AgCo in P$\bar{6}$m2
functional: DFT (PBEsol)
volume: 13.8 Å³/atom

GaSb in F$\bar{4}$3m, at the lattice parameters of InSb
functional: DFT (PBEsol)
longitudinal speed of sound in a polycrystal: 3.181 km/s
transverse speed of sound in a polycrystal: 2.190 km/s
elastic Debye temperature: 215.6 K
experiment: unstrained GaSb (zincblende, F-43m): Debye temperature = 266 K (300 K)